First-principles data

According to r2SCAN, CoNiSi4 [R-3m, rhombohedral] has a ħω_p,a of 5.8 eV and a ħω_p,c of 5.8 eV.